V adatom on free-standing 1L 1H-MoSe$_{2}$ with a MoSe6 nanopore (one Mo and all six Se bonded to it absent) / HSE06+rVV10 on r²SCAN+rVV10 geometries (remark: the same calculation in r2SCAN+rVV10 missed its lab check; the top is a crossing of two electronic states; includes a lasting relaxation of the sheet; the empty opening is metastable) / energy at the top of the pass-through barrier, relative to the atom far from the sheet -5.13 eV / ΔE$_{TS}$ for passing through the sheet (ref. adatom on pristine sheet) -3.53 eV